{"compound": "Ca2BN2Br", "space_group": "#166", "method": "PBEsol", "lowest zone-centre optic mode frequency (negative when imaginary) [1/cm]": 76.58, "average κ_L at 300 K [W/m·K]": 5.995, "300 K lattice thermal conductivity (LTC) transverse to the c axis [W/m·K]": 7.171, "lattice thermal conductivity κ_L along c at 300 K [W/m·K]": 3.642, "lattice thermal conductivity (κ_xx + κ_yy + κ_zz)/3 at 300 K with one isotope per element [W/m·K]": 6.125}
{"compound": "Na2MgZnAs2", "space_group": "P-4m2", "method": "r2SCAN", "formation energy [eV atom⁻¹]": -0.7}